Simulation summary

VCl4 (P2/c), double counting: following, kelvin: 600
functional: PBEsol+DMFT at 600 K, paramagnetic
gap of the paramagnet by DMFT: 0.0 eV
paramagnet's largest lasting local moment along one axis by DMFT: 1.1 μB
largest instantaneous local moment along one axis by DMFT: 1.72 μB